First-principles data

r2SCAN ΔSCF on r2SCAN+rVV10 geometries gives a surface Co atom (bonded to 7 Si, and to Sn of the adsorbate; 0.3 Å below the adsorbate-free surface's top heavy atom) beside intact adsorbed Sn(NMe2)4 on bare CoSi2(111), ending in a Si-Co-Si trilayer (coverage 0.91 per nm²) (remark: its lab check passed, but had no case like this; partly dissociated, with a bond stretched by over 18%; at best metastable, as a reacted form is lower) a Co 2p3/2 chemical shift referenced to the substrate's own Co 2p3/2 line of -0.07 eV, an initial-state part of BE(Co 2p3/2) − BE(substrate Co 2p3/2) of 0.09 eV and a final-state (screening) contribution to the Co 2p3/2 binding energy shift from the substrate line of -0.16 eV.

DD-PBE0 on r2SCAN geometries predicts that an excess Ca atom in non-crystalline Al2O3 (charge state q = +2, arithmetic mean over cells) (remark: not checked against measurements; a learned potential made the glass; may be too low, as a lower state was found) has a barrier for 10 Å migration out of its deepest site of 3.96 eV.

LAK on r2SCAN geometries predicts that an O atom (bonded to 2 In and 1 Ga; 2.44 Å from the defect) at an O vacancy (charge 0; the missing O was bonded to 2 In and 1 Ga; nearest metals In at 1.8 Å, In at 2.3 Å, Ga at 2.6 Å, Ga at 3.0 Å and Ga at 3.3 Å) in amorphous oxide with a metal composition of In:Ga:Zn = 3:2:1 (remark: such values missed their lab check; a learned potential made the glass; it may ionize in a larger cell) has a C_Q (e²qQ/h) of ¹⁷O of 4.80 MHz.

ωB97M(2) with measured sublimation enthalpies predicts that the reaction Rh(C2H4)2Cp(g) + 15/2 H2(g) → Rh(s) + 2 C2H4(g) + 5 CH4(g) (remark: the same calculation in ωB97M-V missed its lab check) has a reaction enthalpy at 298 K of -5.05 eV.

HSE06 hybrid DFT gives C on Al's site next to interstitial O in alpha-Al2O3 [R-3c] (charge 0, spin 1/2, about C1 symmetry, nucleus: O with 3 Al at 1.82 to 1.88 Å and 1 O at 1.84 Å, with the most spin) (remark: this charge is never the stable one) a spin-up minus spin-down p occupation in the atom's PAW sphere of 0.517 electrons.

transition-state theory with Eckart tunneling on PW6B95-D3(BJ)//ωB97X-D3(BJ) gives the gas-phase abstraction WOF4 + CH3 → WOF3 + CH3F (remark: not checked against measurements; strong spin-orbit coupling is left out) a log10 k_HPL at 100 °C (k in cm³/molecule/s) of -22.5, a log10 k_HPL at 200 °C (k in cm³/molecule/s) of -20.3, a log10 k_HPL at 300 °C (k in cm³/molecule/s) of -18.9 and a log10 k_HPL at 400 °C (k in cm³/molecule/s) of -17.9.

r2SCAN + a wind-force scattering model predicts that the exchange of a solute Ta atom with a neighboring Mo vacancy in Mo [Im-3m] (d = 2.73 Å, Δ(x, y, z) = (0.5, 0.5, 0.5) in fractional coordinates) (remark: this method missed its lab check; its sign is often wrong in transition metals) has a wind effective valence times resistivity, K, with the current parallel to the atomic jump (negative sign for a wind force along the electron flow) of 81 μΩ-cm.

PBEsol at r2SCAN's lattice predicts that substitutional B on the Mg site next to substitutional B on the Mg site in MgO (charge state 0, C2 symmetry) (remark: the structure may be metastable in r2SCAN) has a shortest B–O bond length at the defect of 1.499 Å and a 2nd smallest bond length r(B–O) at the defect centre of 1.500 Å.

transition-state theory on r2SCAN+rVV10 predicts that the reaction [C2H3O2]* + HfCp2Me2 → Me* + [C2H3O2]Hf(C5H5)2Me (HfCp2Me2 = bis(cyclopentadienyl)dimethylhafnium) at a full inhibitor layer of acetic acid (bound by AcOH + OH* → C2H3O2* + H2O; 3.4 per nm²), less one molecule per cell, on OH-terminated amorphous SiO2 (4.1 OH nm⁻²) (surface cell area 1.45 nm², p = 10 Pa) (remark: not checked against measurements; from a constrained structure, not a true saddle; one patch of a glass that a learned potential made; the slab has a lower form; the true top may be higher; with estimated vibrations) has a log10 of the site-normalized net reaction rate in s⁻¹ at 150 °C, with competing channels neglected of -14.4, a log10 of the site-normalized net reaction rate in s⁻¹ at 250 °C, with competing channels neglected of -12.0 and a log10 of the site-normalized net reaction rate in s⁻¹ at 350 °C, with competing channels neglected of -10.4.

PBE0-D3(BJ)//ωB97X-D3(BJ) predicts that the production of OH⁻ plus AlCl2 by dissociative attachment of a free electron to vapor-phase AlCl2(OH) (remark: not checked against measurements) has a 0 K thermochemical limit for the reaction of 3.59 eV.

PBEsol ΔSCF on r2SCAN+rVV10 geometries predicts that a C atom (bonded to 3 H and N) of intact adsorbed MeNH2 on bare NiAl(110) (coverage 1.08 per nm²) (remark: not checked against measurements) has a core-level C 1s binding-energy shift (relative to C bonded to 3 H and N in gaseous MeNH2, after adding the adsorbate-free surface's work function) of -0.62 eV.

PBEsol on rescaled r2SCAN geometries gives an unsupported (110) film with a thickness of 3.04 nm, made of Ta [Im-3m] (13 ML, T = 300 K, I ∥ [1-1-1]) (remark: not checked against measurements; a lower magnetic state may have been missed) a ballistic conductance per unit width for a Fermi level shift of -0.2 eV of 62.6 G₀/nm, a ballistic conductance per unit width for a Fermi level shift of -0.1 eV of 59.8 G₀/nm, a ballistic conductance per unit width for a Fermi level shift of +0.1 eV of 53.4 G₀/nm and a ballistic conductance per unit width for a Fermi level shift of +0.2 eV of 51.0 G₀/nm.

RPBE//r2SCAN+rVV10 predicts that an inhibitor layer of butanethiol (bound by BuSH → C4H9S* + ½ H2) on bare Co(0001) (1.47 nm² cell) (remark: r2SCAN+rVV10 missed its lab check on layers' densities and losses) has a reaction energy per added molecule from 0 to 0.7 per nm² of -0.80 eV, a reaction energy per added molecule from 0.7 to 1.4 per nm² of -0.65 eV, a reaction energy per added molecule from 1.4 to 2 per nm² of -0.46 eV, a reaction energy per added molecule from 2 to 2.7 per nm² of -0.37 eV, a reaction energy per added molecule from 2.7 to 3.4 per nm² of -0.67 eV and a reaction energy per added molecule from 3.4 to 4.1 per nm² of -0.11 eV.

ωB97X-D3(BJ) predicts that gaseous CF2Cl2⁻ (doublet, much stretched, anion of: dichlorodifluoromethane) has a d_min(C–F) of 1.342 Å and a d_min(C–Cl) of 1.818 Å.

ωB97M-V//ωB97X-D3(BJ) predicts that the CrO2⁺ + Cl + 2e⁻ channel in electron ionization of gaseous CrO2Cl (remark: not checked against measurements; the double hybrid and the other functionals disagree) has a 0 K thermochemical limit for the reaction of 13.34 eV.

HSE06 hybrid DFT predicts that O on C's site next to a vacancy of C in 4H-SiC [P63mc] (4H polytype, charge +1, spin 1/2, on the hexagonal site of C and the quasi-cubic site of C, about Cs symmetry, nucleus: Si with 4 C at 1.88 to 1.93 Å, 3.12 Å from the atom with the most spin, mean of 2 alike) has a local spin population from Voronoi analysis of 0.006 electrons, a spin-up minus spin-down p occupation in the atom's PAW sphere of 0.002 electrons and a d-orbital spin population in the atom's PAW sphere of 0.001 electrons.

HSE06-D3(BJ)//r2SCAN+rVV10 gives bis(ethylcyclopentadienyl)ruthenium adsorbed on OH-terminated amorphous InGaZnO4 (6.9 OH nm⁻²) (lateral cell area: 1.16 nm²) (remark: not checked against measurements; crowded by its periodic images; one patch of a glass that a learned potential made; the slab has a lower form) a molecular adsorption energy (negative if bound) of -1.39 eV.

PBE0-D3(BJ)//ωB97X-D3(BJ) gives the OsI2⁺ + I + 2e⁻ channel in electron ionization of gaseous OsI3 (remark: not checked against measurements) a 0 K thermochemical limit for the reaction of 10.66 eV.

r2SCAN+rVV10 predicts that a Ru atom (bonded to 7 C) of intact adsorbed tricarbonyl(1,3-cyclohexadiene)ruthenium on clean (111) surface of copper (areal coverage of 1.14 per square nanometer) (remark: at best metastable, as a reacted form is lower) has a min. Ru-C bond distance of 1.87 Å, a longest Ru–C bond length of 2.45 Å and a perpendicular height above the outermost heavy atom of the adsorbate-free substrate of 2.5 Å.

CCSD(T)//ωB97X-D3(BJ) gives the ligand-exchange pathway from TiCl4 + Si2H6 to TiHCl3 + SiH3SiH2Cl in the gas phase (remark: not checked against measurements; its basis overbinds saddles with such heavy atoms, so the barrier is probably too low) a ΔH‡(298 K) relative to separated reactants on the singlet surface of 120.6 kJ/mol.

r2SCAN meta-GGA predicts that an In atom (bonded to 5 O at 2.05 to 2.19 Å) in amorphous oxide with a metal composition of In:Ga:Zn = 1:3:6 (sample 1, generated by quenching, no defect introduced) (remark: such values missed their lab check, which had only other elements; a learned potential made the glass) has a ¹¹⁵In NQCC (C_Q) of -197 MHz and a quadrupolar asymmetry of 0.80.

r2SCAN+rVV10 gives polar orthorhombic Hf0.5Zr0.5O2 (space group 29) with cation-site Ca at 3.12% and compensating O vacancies on 1.56% of the O sublattice ((111) film, +2% epitaxial strain, one Zr16Hf15CaO63 SQS supercell) a mass per unit volume of 7.816 g/cm3 and an effective polar phonon frequency of 280 cm^-1.

RPBE on rescaled rev-vdW-DF2 geometries gives O incorporated interstitially just under the mixed Al–Co termination of CoAl(110) (1.5 O/nm², most stable site at a depth of 2.15–4.3 Å) (remark: the same calculation in rev-vdW-DF2 missed its lab check on pure metals) an energy change on absorbing O from H2O(g) and releasing H2(g) (negative if energetically favourable) of 2.51 eV and a relative energy vs. surface O of 2.96 eV.

r2SCAN with half a core hole gives an O atom (of a hydroxyl; neighbours Ga at 1.86 Å (which has 4 O), In at 2.13 Å (5 O); H at 0.973 Å; 0.97 Å from the defect) at interstitial H (charge +1; as a hydroxyl; nearest metals Ga at 2.3 Å, Zn at 2.7 Å, In at 2.7 Å, Ga at 2.9 Å and In at 2.9 Å) in amorphous oxide with a metal composition of In:Ga:Zn = 1:3:2 (spectral broadening 1 eV, measured ZnO peak used as the energy calibration standard) (remark: such values missed their lab check; a learned potential made the glass) a rising-edge energy at 0.25 Mb in the O K-edge absorption spectrum of 534.44 eV, a centroid energy of the O K-edge absorption spectrum between 528 and 548 eV of 540.15 eV, a location of the 1st of 2 maxima in the O K-edge absorption cross-section of 538.1 eV and an energy position of oxygen K-edge XANES peak 2 of 2 of 547.0 eV.